formula, case, method, remark, result
InGaZnO4 with an amorphous structure, "Zn atom (bonded to 4 O; 3.89 Å from the defect) at an O vacancy holding one H (charge +1; as H on metal; the missing O was bonded to 1 In, 1 Ga and 1 Zn; nearest metals Ga at 1.7 Å, Zn at 2.1 Å, In at 2.3 Å, Zn at 2.8 Å and Zn at 3.0 Å)", r2SCAN, "such values missed their lab check; a learned potential made the glass; the sign means little, as η is near 1", C_Q(⁶⁷Zn) -25.8 MHz; quadrupolar asymmetry parameter ηQ 0.99
amorphous In-Ga-Zn oxide (In:Ga:Zn = 1:3:6), "Zn atom (bonded to 4 O; 2.45 Å from the defect) at interstitial H (charge +1; as a hydroxyl; nearest metals Zn at 2.4 Å, Zn at 2.5 Å, Zn at 2.5 Å, Zn at 2.6 Å and Ga at 2.8 Å)", r2SCAN, such values missed their lab check; a learned potential made the glass, C_Q(⁶⁷Zn) 20.3 MHz; quadrupolar asymmetry parameter ηQ 0.57
"amorphous multicomponent oxide with In, Ga and Zn cations in a mole ratio of 1:1:4", "Zn atom (bonded to 5 O; 3.32 Å from the defect) at interstitial H (charge +1; as a hydroxyl; nearest metals Zn at 2.3 Å, Ga at 2.4 Å, Ga at 2.7 Å, Zn at 2.8 Å and Zn at 3.2 Å)", LAK on r²SCAN geometries, such values missed their lab check; a learned potential made the glass; includes a lasting rearrangement of the glass, C_Q(⁶⁷Zn) -13.6 MHz
amorphous In-Zn mixed oxide with a molar In-to-Zn ratio of 1:1, "Zn atom (bonded to 4 O; 3.84 Å from the defect) at interstitial H (charge -1; as H on metal; nearest metals In at 2.0 Å, In at 2.0 Å, Zn at 2.8 Å, In at 2.9 Å and In at 3.8 Å)", r2SCAN, such values missed their lab check; a learned potential made the glass; usually not the lowest form at this charge, C_Q(⁶⁷Zn) -23.1 MHz; quadrupolar asymmetry parameter ηQ 0.79
amorphous In-Zn mixed oxide with a molar In-to-Zn ratio of 1:3, "Zn atom (bonded to 4 O at 1.85 to 2.06 Å), defect-free, melt-quenched sample 4", HSE06 on r²SCAN geometries, such values missed their lab check; a learned potential made the glass, C_Q(⁶⁷Zn) -33.6 MHz
"amorphous multicomponent oxide with In, Ga and Zn cations in a mole ratio of 4:2:3", "Zn atom (bonded to 4 O; to 5 O without the defect; 3.52 Å from the defect) at interstitial H (charge +1; as a hydroxyl; nearest metals In at 2.6 Å, In at 2.7 Å, Zn at 2.9 Å, In at 3.2 Å and In at 3.3 Å)", HSE06 on r²SCAN geometries, such values missed their lab check; a learned potential made the glass, C_Q(⁶⁷Zn) -29.2 MHz
amorphous Ga-Zn mixed oxide with a molar Ga-to-Zn ratio of 1:2, "Zn atom (bonded to 4 O at 1.93 to 2.04 Å), defect-free, melt-quenched sample 2", LAK on r²SCAN geometries, such values missed their lab check; a learned potential made the glass, C_Q(⁶⁷Zn) -10.9 MHz
"amorphous multicomponent oxide with In, Ga and Zn cations in a mole ratio of 1:1:2", "Zn atom (bonded to 4 O; 2.40 Å from the defect) at an O vacancy (charge 0; the missing O was bonded to 2 In and 2 Zn; nearest metals Zn at 1.7 Å, In at 2.0 Å, In at 2.1 Å, Zn at 2.4 Å and In at 3.2 Å)", r2SCAN, such values missed their lab check; a learned potential made the glass, C_Q(⁶⁷Zn) 26.8 MHz; quadrupolar asymmetry parameter ηQ 0.66
amorphous In-Ga-Zn oxide (In:Ga:Zn = 5:1:6), "Zn atom (neighbours O at 1.98, 2.07, 2.08 and 2.15 Å; H at 1.75 Å; nearest metal In at 2.97 Å; 1.75 Å from the defect) at an O vacancy holding two H (charge 0; as two H on metals; the missing O was bonded to 2 In and 1 Ga; nearest metals Ga at 1.8 Å, In at 2.1 Å, Zn at 3.0 Å, In at 3.2 Å and Zn at 3.4 Å)", HSE06 on r²SCAN geometries, such values missed their lab check; a learned potential made the glass; includes a lasting rearrangement of the glass, C_Q(⁶⁷Zn) -5.6 MHz; quadrupolar asymmetry parameter ηQ 0.72